Within r2SCAN meta-GGA, C diffusion along the coincidence interface of Ir(111) with TiN(001) (16:11 supercell match, relative rotation 4.3°, with the strain (3.6% and 0.3%) applied to TiN) (remark: this method missed its lab check; an idealized interface) is found to have an E$_m$(C_i) along [$\bar{1}$01] of 2.21 eV and an E$_m$(C_i) along [1$\bar{2}$1] of 2.21 eV.